Computed values

optB88-vdW//rev-vdW-DF2 predicts that the elementary step *Ir(hfac)(CO) → *Ir(CO) + *hfac over Ir(111) (hfac: hexafluoroacetylacetonate) (remark: the same calculation in rev-vdW-DF2 missed its lab check; DFT didn't follow the whole path) has an E$_{TS}$ − E$_{IS}$, with the adsorbed reactant as initial state of 0.74 eV.
DFT (r2SCAN) gives the (0001) intrinsic stacking fault with ...ABABCBCB... stacking in Ru (space group P6$_3$/mmc, #194) (in-plane biaxial strain of −2% (negative = compressive)) (remark: rough) a dilatation normal to the fault plane of 0.03 Å.
CCSD(T)//ωB97X-D3(BJ) predicts that gaseous RhBr2 (name: rhodium dibromide) (remark: not checked against measurements; a ground state's spin is unsure) has an adiabatic ionization energy (AIE) of 9.49 eV.
transition-state theory on HSE06-D3(BJ)//r2SCAN+rVV10 gives the reaction BuNH2 → C4H10N* + H* (by N-H scission; BuNH2 = butylamine) on a-Al$_2$O$_3$ slab with 7.2 surface OH per nm² (1.11 nm² slab cell, gas phase at 10 Pa) (remark: r2SCAN+rVV10 missed its lab check on sticking probabilities; one patch of a glass that a learned potential made; the product can fall back, so it assumes a further step that takes 1 s; the slab has a lower form; with estimated vibrations) a log10 of the net rate per site in s⁻¹ at 150 °C, for this reaction in the absence of competing ones of -15.4, a log10 of the net rate per site in s⁻¹ at 250 °C, for this reaction in the absence of competing ones of -12.5, a log10 of the net rate per site in s⁻¹ at 350 °C, for this reaction in the absence of competing ones of -12.0 and a log10 of the net rate per site in s⁻¹ at 450 °C, for this reaction in the absence of competing ones of -12.3.
ωB97M(2)//PBE0-D3(BJ) predicts that the gas-phase reaction RhH(PF3)4 → RhH(PF3)3 + PF3 (remark: not checked against measurements) has a reaction enthalpy at 298 K of 139.5 kJ/mol.
DFT (r2SCAN) predicts that an In atom (bonded to 6 O; to 5 O without the defect; 3.69 Å from the defect) at an O vacancy holding one H (charge -1; as H on metal; the missing O was bonded to 1 In, 1 Ga and 1 Zn; nearest metals In at 1.7 Å, In at 2.0 Å, In at 2.3 Å, Zn at 2.3 Å and Zn at 3.7 Å) in amorphous In-Ga-Zn oxide (In:Ga:Zn = 5:1:6) (remark: not checked against measurements; a learned potential made the glass; the structure isn't a minimum in HSE06; metals trap two of the electrons, and in HSE06 such forms are almost never as stable as charge +1; without the cell's charged background, about 0.2 eV higher per unit of positive charge; with the core hole its sign may differ) has an initial-state contribution to the In 1s binding energy shift from the average over In atoms in the defect-free film of -0.31 eV and an In 1s BE shift (initial state only, same atom, defective minus pristine) of -0.35 eV.
r2SCAN+rVV10 gives a shorted capacitor of wurtzite AlN (0001) between SrO-ended SrNbO3(001) electrodes (8 cation planes thick, cubic perovskite SrNbO3 strained to fit the film, abrupt single-domain model) (remark: this method missed its lab check; the electrode is strained by up to 5.7%; an electrode reconstructed; sensitive to spin; includes any change in the interface's bonding) a change in electron barrier height on polarisation reversal (pointing away from the electrode minus towards it) of 3.15 eV, a thick-film-scaled ΔΦ$_B$ for electrons (P away from electrode − P toward electrode) of 3.63 eV and an effective electrode screening length (λ$_{eff}$) of 0.119 Å.
B2GP-PLYP-D3(BJ)//ωB97X-D3(BJ) gives the gas-phase dissociative electron attachment e⁻ + GeCl3(dmp) → GeCl2(dmp) + Cl⁻ (dmp: 3-dimethylaminopropyl) (remark: not checked against measurements) a thermochemical threshold at 0 K of 0.22 eV.
rev-vdW-DF2 gives an ordered monolayer of the phosphonic acid C12H11O3P (R-PO(OH)2 → RPO3H* + ½ H2, R = biphenyl-4-yl) on clean TiN(100) (3.74 × 10¹⁴ molecules/cm², 1 per cell) (remark: not checked against measurements) a reaction energy per molecule relative to the uncoated surface and gas-phase molecules (negative = favorable) of -3.72 eV, a grafting energy per unit area from the vapour onto the ungrafted surface (negative = favourable) of -13.9 eV/nm² and a work function of the unfunctionalized surface of 3.20 eV.
transition-state theory on rev-vdW-DF2//r2SCAN+rVV10 gives the reaction [C6H6N]* + MoCl5 → Cl* + [C6H6N]MoCl4 at a full inhibitor layer of aniline (bound by aniline + OH* → C6H6N* + H2O; 2.7 per nm²), less one molecule per cell, on a-TiO$_2$ slab with 4.1 surface OH per nm² (1.46 nm² slab cell, gas phase at 10 Pa) (remark: not checked against measurements; from a constrained structure, not a true saddle; in the adsorbed product the ligand only bridges to the surface; one patch of a glass that a learned potential made; the products lie above the transition state; with estimated vibrations) a log10 k$_r$ (reverse reaction, k$_r$ in s⁻¹) at 400 °C of 11.9.
HSE06 on r2SCAN geometries gives an O atom (bonded to 1 In and 2 Zn; to 2 In and 2 Zn without the defect; 3.13 Å from the defect) at an O vacancy holding two H (charge 0; as two H on metals; the missing O was bonded to 1 In, 1 Ga and 1 Zn; nearest metals Ga at 1.7 Å, Zn at 1.8 Å, In at 2.7 Å, Zn at 2.8 Å and In at 3.5 Å) in low-density a-InGaZnO$_4$ (ρ = 5.24 g/cm³) (remark: such values missed their lab check; a learned potential made the glass) a ¹⁷O QCC (C_Q) of 4.07 MHz.
rev-vdW-DF2 predicts that an overlayer of C atoms on β-Mo$_2$N(001) (mixed Mo/N termination) (1.08 nm² of surface per periodic cell) (remark: not checked against measurements; the surface itself rearranges; may be far too high, as forms that rebuild the surface were set aside) has an average formation energy per adsorbate at a coverage of 8.3 nm⁻², relative to gas-phase CH$_4$ and H$_2$ of 1.23 eV, an average formation energy per adsorbate at a coverage of 9.3 nm⁻², relative to gas-phase CH$_4$ and H$_2$ of 1.33 eV and an average formation energy per adsorbate at a coverage of 11.1 nm⁻², relative to gas-phase CH$_4$ and H$_2$ of 1.76 eV.
DFT (r2SCAN) gives an In atom (bonded to 6 O at 2.11 to 2.40 Å) in amorphous mixed oxide of indium, gallium and zinc in the atomic proportions 1:1:4 (pristine, quenched model 3) (remark: such values missed their lab check, which had only other elements; a learned potential made the glass) a C_Q(¹¹⁵In) of 238 MHz and an EFG asymmetry parameter η of 0.44.
ωB97M-V//ωB97X-D3(BJ) gives the gas-phase dissociative ionization e⁻ + GeMe3(NC4H8) → GeMe3 + NC4H8⁺ (rearranged) + 2 e⁻ (ligand: pyrrolidino) (remark: not checked against measurements) a thermochemical threshold at 0 K of 8.41 eV.
HSE06 on r2SCAN+rVV10 geometries gives the 180° wall between polar domains on the (21$\bar{3}$0) plane of wurtzite ZnO (IDB* inversion domain boundary, kinks every 2½ unit cells, wall step by motion of these kinks) (remark: not checked against measurements; small changes of the gap are unreliable) a calculated energy band gap (of a single domain, on the supercell's k-mesh) of 2.52 eV, a calculated energy band gap (with the walls, on the supercell's k-mesh) of 2.53 eV, a ΔE$_v$ (relative to single domain) of 0.02 eV and a CBM relative to the single-domain CBM of 0.03 eV.
harmonic transition-state theory on optB88-vdW//rev-vdW-DF2 predicts that H abstraction from adsorbed cyclo[CH$_2$CH$_2$CH$_2$CH$_2$CH$_2$CH$_2$] giving adsorbed cyclo[CH$_2$CH$_2$CH$_2$CH$_2$CH$_2$CH] and adsorbed H on Ru/Si-terminated CsCl-type RuSi(110) (remark: the same calculation in rev-vdW-DF2 missed its lab check on barriers) has a log₁₀ of the forward rate constant k$_f$ (s⁻¹) at 200 °C of 1.2, a log₁₀ of the forward rate constant k$_f$ (s⁻¹) at 300 °C of 3.2, a log₁₀ of the forward rate constant k$_f$ (s⁻¹) at 400 °C of 4.6, a base-10 logarithm of the per-site reverse rate constant in s⁻¹ at 300 °C and unit coverages of 7.4 and a log10 of the reaction probability per gas-surface collision at 300 °C of -6.9.
HSE06 on r2SCAN+rVV10 geometries gives Zn/Zr co-doped zinc-blende AlN (8.33% Zn and 8.33% Zr, as fractions of cation sites) (unstressed, disorder represented by a single Al$_{40}$Zn$_4$Zr$_4$N$_{48}$ quasirandom cell) (remark: this method missed its lab check) a calculated energy band gap (counting any defect levels) of 3.04 eV.
ωB97M(2)//PBE0-D3(BJ) predicts that the gas-phase reaction SnH2Me2 → SnHMe2 + H has a BDE at 298 K of 321.8 kJ/mol.
PBE0-D3(BJ)//ωB97X-D3(BJ) gives the reactant complex of the gas-phase abstraction Pt(CH3)2(cod) + OH → Pt(CH2)(CH3)(cod) + H2O (doublet; cod: 1,5-cyclooctadiene) (remark: not checked against measurements) a H$_{rel}$ (298 K, separated reactants as zero) of -90.5 kJ/mol.
r2SCAN+rVV10//rev-vdW-DF2 predicts that atomic H adsorbed on Al/Ni-terminated NiAl(110) precovered with 1.8 Ni(Cp) per nm² (1.64 nm² of surface per periodic cell) (remark: the same calculation in rev-vdW-DF2 missed its lab check on clean surfaces; the clean surface's cell may differ in width) has a weakening of adsorption relative to the clean surface (positive if weaker) of -0.09 eV.
r2SCAN+rVV10 predicts that the reaction Si-CH3 + HCl → Si-Cl + CH4 of one molecule with one Si-CH3 bond in porous organosilica glass (SiCOH) with Me/Si = 2/3 (simulation cell: Si$_{27}$C$_{18}$O$_{45}$H$_{54}$) (at one 1.84 Å bond picked for a low transition state, with the attacked Si bonded to O at 1.62, O at 1.62, O at 1.63 and C at 1.84 Å, and the leaving C to 3 H and 1 Si at angles of 111°, 111° and 112° to the bond) (remark: not checked against measurements; the glass is a bond-switching model) has an encounter complex energy relative to the infinitely separated molecule and glass of -0.39 eV.
RPBE//rev-vdW-DF2 gives SiH$_3$ on CoSi(100) with mixed Co/Si termination (1.17 nm² of surface per periodic cell) (remark: not checked against measurements) an average formation energy per adsorbate at a coverage of 0.9 nm⁻², relative to gas-phase SiH$_4$ and H$_2$ of -0.65 eV, an average formation energy per adsorbate at a coverage of 1.7 nm⁻², relative to gas-phase SiH$_4$ and H$_2$ of -0.69 eV, an average formation energy per adsorbate at a coverage of 3.4 nm⁻², relative to gas-phase SiH$_4$ and H$_2$ of -0.67 eV, an average formation energy per adsorbate at a coverage of 4.3 nm⁻², relative to gas-phase SiH$_4$ and H$_2$ of -0.63 eV, an average formation energy per adsorbate at a coverage of 5.1 nm⁻², relative to gas-phase SiH$_4$ and H$_2$ of -0.58 eV and an average formation energy per adsorbate at a coverage of 6.0 nm⁻², relative to gas-phase SiH$_4$ and H$_2$ of -0.38 eV.
r2SCAN+rVV10 predicts that an inhibitor layer of (diethylamino)trimethylsilane (bound by SiMe3(NEt2) → C4H10N* + SiC3H9*) on clean Mo(110) surface (cell footprint 1.54 nm²) (remark: this method missed its lab check on layers' densities and losses) has a ΔE per molecule added, θ = 0 → 0.7 nm⁻² of -2.74 eV, a ΔE per molecule added, θ = 0.7 → 1.3 nm⁻² of -2.54 eV and a ΔE per molecule added, θ = 1.3 → 2 nm⁻² of 0.41 eV.
PBE0-D3(BJ)//ωB97X-D3(BJ) (ωB97X-V for some structures) gives the gas-phase reaction MoOCl4 + SiH3OH → Mo(OSiH3)(OH)Cl4 (second reactant: a molecular model of a lone silanol, in its smallest model; surface modeled: silica) (remark: not checked against measurements) an enthalpy of activation at 298 K (singlet pathway, from separated reactants) of 87.4 kJ/mol.
DFT-PBEsol predicts that orthorhombic (oIII, Pca2_1) Hf$_{0.5}$Zr$_{0.5}$O$_2$ with 1.56% of its oxygen sites left vacant without charge compensation ((111) layer strained biaxially by 0%, random alloy modelled by a single Hf$_{16}$Zr$_{16}$O$_{63}$ SQS, no domain walls, long axis as 1 and polarization direction as 3, fluorite taken as the nonpolar reference) (remark: not checked against measurements) has a C$_{44}$ of 86 GPa, a C$_{55}$ of 89 GPa and a C$_{66}$ of 127 GPa.
RPBE//r2SCAN+rVV10 predicts that the reaction SiH3Cl(g) → SiH2Cl* + H* (dissociative adsorption) at neighbouring atoms of two dimers in one row (bare Si and bare Si) on clean Si(001)-2x1 (cell cross-section 2.36 nm² parallel to the surface) (remark: not checked against measurements; the path was followed in a higher electronic state) has a reaction energy from separated reactants to product of -1.34 eV.
LAK on r2SCAN geometries gives an O atom (bonded to 1 In and 3 Ga; 3.99 Å from the defect) at an O vacancy holding one H (charge +1; as H on metal; the missing O was bonded to 3 Ga; nearest metals Ga at 1.8 Å, Ga at 2.0 Å, Ga at 2.1 Å, Ga at 2.8 Å and Ga at 3.4 Å) in amorphous mixed oxide of indium, gallium and zinc in the atomic proportions 1:4:1 (remark: such values missed their lab check; a learned potential made the glass) a ¹⁷O QCC (C_Q) of 2.61 MHz.
DFT (r2SCAN) predicts that the V adatom on the Al-terminated (101) surface of tetragonal Al$_3$V (Strukturbericht D0_22) (ideal surface with the energetically preferred termination) (remark: not checked against measurements; its lowest form is V on Al's site plus Al adatom; uses lower magnetic states in which it wasn't relaxed; this ideal face wouldn't be stable in equilibrium) has an E$_f$^eff at 300 °C (relative to stoichiometric bulk) of 0.25 eV.
r2SCAN on HSE06 geometries predicts that a vacancy of O next to a vacancy of O in hexagonal La2O3 (space group P-3m1) (charge +1, spin 1/2, on the O site with 6 La at a mean 2.73 Å and the O site with 4 La at a mean 2.39 Å, about Cs symmetry, nucleus: La with 5 O at 2.32 to 2.77 Å, 4.09 Å from the atom with the most spin, mean of 2 alike) has a Voronoi spin population of the atom of 0.072 electrons.
PBE0-D3(BJ)//ωB97X-D3(BJ) predicts that the gas-phase dissociative ionization e⁻ + AlH3(NHMe2) → AlH3 + HNMe2⁺ + 2 e⁻ (remark: not checked against measurements) has a thermochemical threshold at 0 K of 9.41 eV.
r2SCAN with HSE06 band edges + a polaron self-interaction correction predicts that F on the O site in ordered Hf$_{0.5}$Zr$_{0.5}$O$_2$ (space group Cmmm, #65) (Wyckoff 4g, CN = 1 (Hf) + 2 (Zr), ⟨d⟩ = 2.10 Å) (remark: such peaks were too low in GaN; this method missed its lab check on levels) has a free-to-bound emission peak (radiative hole capture, initial q = 0) of 3.76 eV.
harmonic transition-state theory on r2SCAN+rVV10//rev-vdW-DF2 gives the loss of one H atom from adsorbed HCN to the Ni/Si-terminated NiSi(111) surface, leaving CN* and H* (remark: the same calculation in rev-vdW-DF2 missed its lab check on barriers) a log₁₀ of the forward rate constant k$_f$ (s⁻¹) at 200 °C of -0.2, a log₁₀ of the forward rate constant k$_f$ (s⁻¹) at 300 °C of 2.2, a log₁₀ of the forward rate constant k$_f$ (s⁻¹) at 400 °C of 3.9, a base-10 logarithm of the per-site reverse rate constant in s⁻¹ at 300 °C and unit coverages of 4.5 and a log10 of the reaction probability per gas-surface collision at 300 °C of 0.0.